DFT results

NbAl intermetallic (No. 129) | PBEsol | elastic constant C33: 260.1 GPa | elastic constant C44: 56.89 GPa | Poisson's ratio (Hill average): 0.311 | longitudinal speed of sound in a polycrystal: 5.989 km/s | transverse speed of sound in a polycrystal: 3.138 km/s | elastic Debye temperature: 406.6 K
Ag₂GaBO₄ (No. 82) | PBEsol | elastic constant C33: 165.9 GPa | elastic constant C44: 18.45 GPa | Poisson's ratio (Hill average): 0.424 | longitudinal speed of sound in a polycrystal: 5.253 km/s | transverse speed of sound in a polycrystal: 1.905 km/s | elastic Debye temperature: 288.5 K
MgIn₂P₂ (magnesium indium phosphide) (No. 194) | PBEsol | elastic constant C33: 127.0 GPa | elastic constant C44: 25.06 GPa | Poisson's ratio (Hill average): 0.274 | longitudinal speed of sound in a polycrystal: 4.751 km/s | transverse speed of sound in a polycrystal: 2.653 km/s | elastic Debye temperature: 311.8 K
Mg₂Cd₂S₃Se (No. 123) | PBEsol | elastic constant C33: 144.1 GPa | elastic constant C44: 38.58 GPa | Poisson's ratio (Hill average): 0.272 | longitudinal speed of sound in a polycrystal: 5.314 km/s | transverse speed of sound in a polycrystal: 2.974 km/s | elastic Debye temperature: 366.8 K